DFT results

ZnDyPO (space group R3̄m, No. 166), temp. 600 K | r2SCAN meta-GGA | a-axis phonon thermal conductivity κph 4.3 W/(m K) | b-direction phonon thermal conductivity kph 4.3 W/(m K) | κL along c 2.5 W/(m K)
Al4Cr2O9 (space group P-3c1), at 600 K | r2SCAN+U | a-axis phonon thermal conductivity κph 12 W/(m K) | b-direction phonon thermal conductivity kph 12 W/(m K) | κL along c 12 W/(m K)
Sr₅TeSe₄ (space group I4/m, No. 87), temp. 600 K | r2SCAN+rVV10 | κ_lat 3.5 W/(m K) | isotope-pure lattice thermal conductivity (LTC) 3.6 W/(m K) | phonon thermal conductivity κph in grains of size 100 nm 2.7 W/(m K) | thermal diffusivity of the lattice 2.7 mm²/s | volumetric specific heat at constant volume 1.30 MJ/(m³ K) | anharmonic phonon linewidth as a percentage of phonon frequency (weighted by heat capacity) 2.3
LaSeF (space group P6₃/mmc, No. 194), temp. 600 K | r2SCAN meta-GGA | κ_lat 2.4 W/(m K) | isotope-pure lattice thermal conductivity (LTC) 2.4 W/(m K) | phonon thermal conductivity κph in grains of size 100 nm 2.1 W/(m K) | thermal diffusivity of the lattice 1.2 mm²/s | volumetric specific heat at constant volume 1.92 MJ/(m³ K) | anharmonic phonon linewidth as a percentage of phonon frequency (weighted by heat capacity) 3.3
PdZnTeO₆ (space group P3̄1c, No. 163), temp. 600 K | r2SCAN meta-GGA | a-axis phonon thermal conductivity κph 5.2 W/(m K) | b-direction phonon thermal conductivity kph 5.2 W/(m K) | κL along c 2.8 W/(m K)
chalcopyrite AlInAs₂, temp. 600 K | r2SCAN+rVV10 | κ_lat 8.3 W/(m K) | isotope-pure lattice thermal conductivity (LTC) 8.3 W/(m K) | phonon thermal conductivity κph in grains of size 100 nm 3.7 W/(m K) | thermal diffusivity of the lattice 5.1 mm²/s | volumetric specific heat at constant volume 1.61 MJ/(m³ K) | anharmonic phonon linewidth as a percentage of phonon frequency (weighted by heat capacity) 1.1
Cr₃FeMn₂O₈ (space group R3̄m, No. 166), temp. 300 K | r2SCAN+U | κ_lat 26 W/(m K) | isotope-pure lattice thermal conductivity (LTC) 26 W/(m K) | phonon thermal conductivity κph in grains of size 100 nm 11 W/(m K) | thermal diffusivity of the lattice 9.2 mm²/s | volumetric specific heat at constant volume 2.86 MJ/(m³ K) | anharmonic phonon linewidth as a percentage of phonon frequency (weighted by heat capacity) 0.80
CsSb2S4 (space group P-1), at 300 K | r2SCAN+rVV10 | a-axis phonon thermal conductivity κph 0.75 W/(m K) | b-direction phonon thermal conductivity kph 1.4 W/(m K) | κL along c 0.83 W/(m K)
LiGeTaO₅ (space group P2₁/c, No. 14), temp. 300 K | r2SCAN meta-GGA | a-axis phonon thermal conductivity κph 7.5 W/(m K) | b-direction phonon thermal conductivity kph 4.2 W/(m K) | κL along c 6.7 W/(m K)
Bi₄Pd₄Zr₃ (space group I4̄2m, No. 121), temp. 600 K | r2SCAN meta-GGA | a-axis phonon thermal conductivity κph 3.1 W/(m K) | b-direction phonon thermal conductivity kph 3.1 W/(m K) | κL along c 3.0 W/(m K)
ScYSe₃ (space group R3, No. 146), temp. 600 K | r2SCAN+rVV10 | a-axis phonon thermal conductivity κph 1.8 W/(m K) | b-direction phonon thermal conductivity kph 1.8 W/(m K) | κL along c 1.5 W/(m K)
MnCaTeO₆ (space group P312, No. 149), temp. 300 K | r2SCAN+U | a-axis phonon thermal conductivity κph 17 W/(m K) | b-direction phonon thermal conductivity kph 17 W/(m K) | κL along c 6.1 W/(m K)